DFT results

Q: What does r2SCAN on HSE06 geometries give for the B_C-Mg_Si complex in 4H-silicon carbide (P63mc) (4H polytype, charge -2, spin 1/2, on the quasi-cubic site of C and the quasi-cubic site of Si, about C3v symmetry, nucleus: C with 4 Si at 1.89 to 1.91 Å, 5.23 Å from the atom with the most spin) (remark: in a test radical the isotropic part was over 25% off the all-electron value)?
A: The ¹³C Fermi contact term a is 8.14 MHz and the axial component b of the carbon-13 hyperfine tensor (A∥ = a + 2b) is 0.16 MHz.